{"formula": "Al(110) + 1.1 S/nm² (adsorbed on the bare surface)", "case": "removal of one surface atom as Al(g), simulation cell with a 0.90 nm² cross-section parallel to the surface", "xc": "RPBE//r²SCAN+rVV10", "remark": "not checked against measurements; an upper bound", "minimum removal energy over the sites sampled, any ligands coming from the surface [eV]": 3.50}
{"formula": "restructured clean β-Ga₂O₃(010) after a surface hydrogen uptake of 14.6 atoms nm⁻²", "case": "removal of one surface atom as H2O(g), simulation cell with a 1.37 nm² cross-section parallel to the surface", "xc": "HSE06//r²SCAN+rVV10", "remark": "not checked against measurements; a rebuilt layer, which a real surface needn't reach; an upper bound", "minimum removal energy over the sites sampled, any ligands coming from the surface [eV]": 0.42}
{"formula": "Ru(0001) + 4.0 O/nm² (adsorbed on the bare surface)", "case": "removal of one surface atom as Ru(g), simulation cell with a 0.76 nm² cross-section parallel to the surface", "xc": "rev-vdW-DF2//r²SCAN+rVV10", "remark": "not checked against measurements; an upper bound", "minimum removal energy over the sites sampled, any ligands coming from the surface [eV]": 9.08}
{"formula": "initially unpassivated silicon (111), 2×2 adatom model with rest atoms, after adsorbing 5.2 hydrogen atoms per nm²", "case": "removal of one surface atom as SiH(g), simulation cell with a 1.53 nm² cross-section parallel to the surface", "xc": "rev-vdW-DF2//r²SCAN+rVV10", "remark": "not checked against measurements; a rebuilt layer, which a real surface needn't reach; an upper bound", "minimum removal energy over the sites sampled, any ligands coming from the surface [eV]": 4.80}
{"formula": "reconstructed fluorinated rutile TiO₂(110) surface with terminal and bridging F, after adsorption of 3.5 HF/nm²", "case": "removal of one surface atom as H2O(g), simulation cell with a 1.15 nm² cross-section parallel to the surface", "xc": "RPBE//r²SCAN+rVV10", "remark": "not checked against measurements; a rebuilt layer, which a real surface needn't reach; an upper bound; sensitive to the slab's thickness", "minimum removal energy over the sites sampled, any ligands coming from the surface [eV]": 0.51}
{"formula": "hydroxylated monoclinic HfO2(-111), with 2.3 terminal OH and 2.3 bridging OH per nm², after adsorbing 4.6 HF per nm²", "case": "removal of one surface atom as HfF4(g), 1.31 nm² cell", "xc": "HSE06//r²SCAN+rVV10", "remark": "not checked against measurements; a rebuilt layer, which a real surface needn't reach; an upper bound", "minimum removal energy over the sites sampled, any ligands coming from the surface [eV]": 6.99}
{"formula": "Cu(100) + 1.0 Cl/nm² (adsorbed on the bare surface)", "case": "removal of one surface atom as Cu(g), simulation cell with a 1.01 nm² cross-section parallel to the surface", "xc": "rev-vdW-DF2//r²SCAN+rVV10", "remark": "not checked against measurements; an upper bound", "minimum removal energy over the sites sampled, any ligands coming from the surface [eV]": 3.91}
{"formula": "initially bare amorphous InGaZnO4, after adsorbing 6.0 HF per nm²", "case": "removal of one surface atom as H2O(g), 1.16 nm² cell", "xc": "r²SCAN+rVV10", "remark": "not checked against measurements; a rebuilt layer, which a real surface needn't reach; an upper bound; one patch of a glass that a learned potential made", "minimum removal energy over the sites sampled, any ligands coming from the surface [eV]": 1.56}